Computed values

* (110) Ba2SrTi3O9 surface (Cmm2), a half-occupied layer of SrO termination above TiO2: r²SCAN computed E_g,surf 2.24 eV
* chalcostibite copper antimony disulfide, Cu_i: r2SCAN+rVV10 with HSE06 band edges 300 K emission peak width (FWHM) for capture of a VBM hole by the -1 charge state 0.30 eV
* TeO2 (Fdd2), Sb on Te's site: r2SCAN with HSE06 band edges trap level E_t − E_v (-/0) 1.46 eV, trap depth E_c − E_t (-/0) 2.95 eV
* (010) patronite vanadium tetrasulfide surface (C2/c), S termination above 2 S: r2SCAN+rVV10 displacement of surface sulfur atoms away from the middle of the slab 0.01 Å
* Al2TeO6 (P42/mnm), (100) surface, ending in 3 O over Al2Te, from the bulk band edges: r²SCAN IP 8.78 eV
* ZrF4 (P21/c), F vacancy, site 4e at 0.14 0.66 0.52: DD-RSH-CAM trap level E_t − E_v (0/+) 9.64 eV, trap depth E_c − E_t (0/+) 1.55 eV
* trivanadium tetrasulfide (C2/m): r²SCAN magnetic moment per atom 0.00 Bohr magnetons per atom
* hafnium titanate (P-1), one hafnium and one titanium atom with their lattice sites swapped, charge: 0: r²SCAN antisite pair formation energy (nearby sites) 0.64 eV
* monoclinic aluminum niobate, substitutional vanadium on the Nb site: HSE trap level E_t − E_v (-/0) 3.07 eV, trap depth E_c − E_t (-/0) 2.05 eV
* (100) V4MoSb4 surface (I4/m), Sb termination above V: r²SCAN displacement of surface antimony atoms away from the middle of the slab 0.05 Å
* (010) MnAl2Se2S2 surface (C2), a half-occupied layer of Al termination above 2 Se, from the bulk band edges: HSE electron affinity (EA) 4.42 eV
* Al4GeO8 (C2/m), Ge_i: r2SCAN with HSE06 band edges (remark: further charges may be stable) ZPL energy for hole capture by the 0 charge state 3.61 eV, reorganisation energy λ for hole capture by a centre of charge 0 1.46 eV, average vibrational quantum for hole capture by a center of charge 0 60 meV, lower-bound estimate of the Huang–Rhys parameter S for hole trapping in charge state 0 24.2, classical barrier for nonradiative hole capture in charge state 0 0.80 eV, luminescence peak if a centre of charge 0 captures a hole radiatively 2.16 eV
* Ga4SiO8 (C2/m), P_Si, under the most favorable growth conditions for the defect: r2SCAN with HSE06 band edges defect formation energy of the +1 charge state for E_F at the valence band edge -1.75 eV, defect formation energy of the -1 charge state for E_F at the valence band edge 6.36 eV
* La3MnFeS7 (P63), (10-10) surface, ending in half a plane of Mn over S: r²SCAN surface formation energy 0.77 J m-2
* (001) LuWO4Cl surface (P-1), O termination above W: r²SCAN mean in-plane tensile surface stress 0.8 N/m
* (011) Y3RuO7 surface (C2221), O termination above 2 O: r²SCAN height of occupied surface states above the valence-band maximum (VBM) 0.55 eV, mean in-plane tensile surface stress 1.8 N/m
* La4Al2O9 (P21/c), La_i: DD-RSH-CAM trap level E_t − E_v (2+/3+) 5.32 eV, trap depth E_c − E_t (2+/3+) 1.88 eV, trap level E_t − E_v (+/2+) 5.82 eV, trap depth E_c − E_t (+/2+) 1.39 eV, trap level E_t − E_v (0/+) 6.26 eV, trap depth E_c − E_t (0/+) 0.95 eV
* monoclinic zirconia (P21/c), Y_Zr–Y_Zr complex: PBE0 (remark: the host may rearrange around Y_Zr–Y_Zr(+1)) trap level E_t − E_v (0/+) 0.78 eV
* Mg2Al4Si5O18 (Cccm), self-trapped hole polaron: r²SCAN self-trapping energy E_ST 0.89 eV, level position above the VBM 2.36 eV, strain energy of the distorted lattice 1.47 eV, hopping barrier 0.42 eV
* GeSe2 (Fdd2), As on Ge's site, site 16b at 0.12 0.14 -0.02: r2SCAN+rVV10 with HSE06 band edges number of unpaired electrons in the +1 charge state 0.00, number of unpaired electrons in the 0 charge state 1, number of unpaired electrons in the -1 charge state 0.00
* tungsten oxytetrafluoride (I4), Nb_W: r2SCAN+rVV10 with HSE06 band edges (remark: further charges may be stable) number of unpaired electrons in the 0 charge state 1, number of unpaired electrons in the -1 charge state 0.00
* BiSiSe3 (R-3): r2SCAN+rVV10 cell volume per atom 27.4 Å³/atom
* β-silicon nitride (P63/m), Si_N–Si_N complex: r²SCAN (remark: Si_N–Si_N(-4) may not be converged; some electrons of Si_N–Si_N(-4) may be the host's own) metastable trap level E_t − E_v (4-/3-) 4.50 eV
* (10-12) silicon carbide surface (P63mc), C termination above Si (out of SiC), C, C, a half-occupied layer of Si, Si (out of SiC), SiC (out of SiC2), C, C, 2 Si, Si (out of SiC), 2 C, C, Si, 2 Si (out of Si2C) and SiC: r²SCAN work function φ 5.04 eV [experimental value: SiC (4H, P63mc): work function = 4.5 eV]